| formula | system | method | remark | result |
|---|---|---|---|---|
| amorphous Si$_{3}$N$_{4}$ | Sr replacing Si (SrSi) | DFT-HSE06 | this method missed its lab check in oxides; a learned potential made the glass; only 2 of 6 sites gave a value | 1σ site-to-site variation in the vertical trap level above E$_{V}$, charge state change -2 to -1 0.11 eV |
| amorphous HfO (atomic ratio Hf:O = 33.3:66.7) | vanadium replacing Hf | DFT-HSE06 | this method missed its lab check; a learned potential made the glass | 1σ site-to-site variation in the vertical trap level above E$_{V}$, charge state change +1 to 0 0.34 eV; 1σ site-to-site variation in the vertical trap level above E$_{V}$, charge state change 0 to +1 0.28 eV; 1σ site-to-site variation in the vertical trap level above E$_{V}$, charge state change 0 to -1 0.36 eV; 1σ site-to-site variation in the vertical trap level above E$_{V}$, charge state change -1 to 0 0.34 eV; 1σ site-to-site variation in the vertical trap level above E$_{V}$, charge state change -2 to -1 0.40 eV |